Computed values

According to PBE, monoclinic TaNb₃P₄ in C2, #5 has a mixing enthalpy with respect to I41md NbP and I41md TaP of -0.500 meV per atom.

According to LDA, monoclinic TaNbP₂ in Pc, #7 (remark: doubtful: it includes the strain energy of another functional's geometry) has a mixing enthalpy with respect to I41md NbP and I41md TaP of -1.225 meV per atom.